DFT results

DFT (r2SCAN) gives Pt1 Sc2 Y1 (Cmcm) an Y 4d PDOS at E_F (states/eV/Y atom) of 1.38, a Sc 3d PDOS at E_F (states/eV/Sc atom) of 1.30 and a Pt 5d PDOS at E_F (states/eV/Pt atom) of 0.14.

r²SCAN+rVV10 gives CaLaAgTeSe2 (Cmcm) a volume per atom of 28 Å^3/atom.

r²SCAN+U predicts that Fe2 O16 P4 Pb3 (P2_1/c) has an average net Bader charge per Pb atom of 1.52 e, an average net Bader charge per Fe atom of 2.07 e, an average net Bader charge per P atom of 3.87 e and an average net Bader charge per O atom of -1.51 e.

DFT (r2SCAN) predicts that Au1 B2 Ir2 (I4/mmm) has an ε_2^inter(0.5 eV) of 21, an ε_2^inter(0.75 eV) of 16, an ε_2^inter(1 eV) of 20, an ε_2^inter(1.25 eV) of 26, an ε_2^inter(1.5 eV) of 30 and an ε_2^inter(2 eV) of 28.

DFT (r2SCAN) gives Ag1 Cu2 Y2 (P4/mbm) a C_abs/V of a small sphere in water (400–700 nm) of 28 μm²/μm³ and a C_abs/V of a small sphere in water (700–1350 nm) of 5.1 μm²/μm³.

r²SCAN+rVV10 predicts that calcium selenogallate (CaGa2Se4) (I422) has an electron occupation of the 4s subshell per gallium atom of 1.0, a normalized first moment of the occupied Ga 4s projected density of states about the VBM of -6.80 eV, an electron occupation of the 4p subshell per gallium atom of 1.7, an electron occupation of the 4p subshell per selenium atom of 4.7 and a normalized first moment of the occupied Se 4p projected density of states about the VBM of -2.05 eV.

DFT (r2SCAN) predicts that Mn1 Rh4 Sc3 (P4/mmm) has a worst-axis ρ_0λ of 21.2 ×10⁻¹⁶ Ω m² and a transport spin polarization of 3 %.

DFT (r2SCAN) gives Bi1 Co1 S2 (R-3m) an electron occupation of the 3p subshell per sulfur atom of 4.5 and an E_F-referenced center of mass of the occupied S 3p partial DOS of -4.11 eV.

r²SCAN+rVV10 gives Ag1 Cs1 Np1 S3 (Cmcm) a V_zz(Cs) of 7.36 ×10²¹ V/m², a cesium electric field gradient (EFG) asymmetry parameter of 0.11, a Cs quadrupolar coupling constant C_Q (absolute value) of 0.610 MHz, a frequency of the uppermost Cs NQR line of 0.131 MHz, a V_zz(Ag) of -3.92 ×10²¹ V/m² and a silver electric field gradient (EFG) asymmetry parameter of 0.53.

DFT (r2SCAN) predicts that BaAu9Bi2 (R-3m) has a plasma frequency of 3.43 eV, an RMS Fermi velocity of 5.53 ×10⁵ m/s, a λ × ρ_0 of 24.9 ×10⁻¹⁶ Ω m², a min. plasma freq. of 3.18 eV, a plasma frequency along the direction where it is highest of 3.55 eV and a ρλ along the most favorable axis of 23.4 ×10⁻¹⁶ Ω m².

r²SCAN+rVV10 gives Cs1 Na1 Se3 V1 (Cmcm) an n-type DOS effective mass of 2.3 m_e, an effective density of states in the conduction band at room temperature of 8.5e+19 per cm³, an E(next same-spin CB) − E(lowest CB) of 0.00 eV, a ΔE from CBM to opposite-spin CBM of 0.72 eV, an effective hole mass of 4.9 m_e and a m_h* (DOS) of 7.5 m_e.

r²SCAN+U gives Ce1 Co1 O8 Pa2 (P2/m) an n-type DOS effective mass of 19 m_e, an effective density of states in the conduction band at room temperature of 2.1e+21 per cm³, an E(next same-spin CB) − E(lowest CB) of 0.00 eV, an effective hole mass of 7.3 m_e, a m_h* (DOS) of 6.7 m_e and a hole effective density of states (Nv) at room temperature of 4.4e+20 per cm³.